Simulation summary

The band of the antisymmetric W-F stretch of F bonded to Ru and W (the lower in wavenumber of 2 such; one mode per cell) at the reacting site after the step WF6 → WF5* + F* on clean Ru(0001) surface (computational cell 1.0 nm² in area) was studied in rev-vdW-DF2 (remark: the product may have lower forms), where its mean length of the stretching bonds equals 2.033 Å.
The band of the antisymmetric Hf-O stretch of O bonded to two Hf (mixed with the bend of OH bonded to two Hf; one mode per cell) at the reacting site after the step O-H* + HfCl4 → O-HfCl3* + HCl on amorphous HfO2 with 6.7 OH per nm² (1.2 nm² cell) was studied in rev-vdW-DF2 (remark: one small patch, and a learned potential made the glass; the product may have lower forms), where its mean length of the stretching bonds equals 1.916 Å.
Within rev-vdW-DF2, the band of the symmetric C-H stretch of CH3 bonded to N (6 modes per cell) at the reacting site after the step O-H* + HfCp(NMe2)3 → O-Hf(NMe2)3* + CpH on α-cristobalite SiO2(101) slab bearing 4.9 single silanols (≡Si-OH) per square nanometer of surface (computational cell 1.6 nm² in area) (remark: the product may have lower forms) is found to have a mean length of the stretching bonds of 1.110 Å.
The band of the Ga-O stretch of OH bonded to Ga (one mode per cell) at the reacting site before the step O-H* + Si2Cl6 → O-Si(SiCl3)Cl2* + HCl (SiCl3 = trichlorosilyl) on a-InGaZnO4 surface at a coverage of 6.9 OH/nm² (computational cell 1.2 nm² in area) was studied in r²SCAN+rVV10 (remark: one small patch, and a learned potential made the glass), where its mean length of the stretching bonds equals 1.789 Å and its Cartesian force constant between the bond's two atoms (along the bond) equals 19.9 eV/Å².
Within DFT (PBEsol), the band of the Si-N stretch of NH2 bonded to Hf and Si (the higher in wavenumber of 2 such; one mode per cell) at the reacting site before the step N-HfCl2(NH2)* + NH3 → N-HfCl(NH2)2* + HCl (earlier: HfCl4 binds at N-H and loses Cl as HCl, then NH3 replaces the grafted group's Cl with NH2, releasing HCl) on β-Si3N4(0001) with 6.0 NH2 and 6.0 NH per nm² (1.5 nm² cell) is found to have a mean length of the stretching bonds of 1.742 Å.
The band of the C-H stretch of CH3 bonded to N (the higher in wavenumber of 2 such; 2 modes per cell) at the reacting site before the step SiMe3* → SiMe2* + Me* (earlier: SiMe3(NMe2) dissociates at its bond to NMe2) on clean Ir(111) surface (computational cell 1.0 nm² in area) was studied in rev-vdW-DF2, where its mean length of the stretching bonds equals 1.105 Å.
The band of the O-H stretch of OH bonded to two Al (the lower in wavenumber of 2 such; one mode per cell) at the reacting site before the step O-H* + RuCp2 → O-Ru(C5H5)* + CpH on hydroxylated α-Al2O3(0001), with 15.3 bridging OH per nm² (1.4 nm² cell) was studied in r²SCAN+rVV10, where its mean length of the stretching bonds equals 0.961 Å and its Cartesian force constant between the bond's two atoms (along the bond) equals 49.2 eV/Å².
Within r²SCAN+rVV10, the band of the Si-B stretch of BH2 bonded to Si and Sn (one mode per cell) at the reacting site after the step BH3(g) → BH2* + H* (at the two atoms of one dimer (bare Si and bare Sn)) on bare silicon (001) surface with a 2×1 reconstruction (computational cell 2.4 nm² in area) (remark: the product may have lower forms) is found to have a mean length of the stretching bonds of 2.074 Å and a Cartesian force constant between the bond's two atoms (along the bond) of 5.7 eV/Å².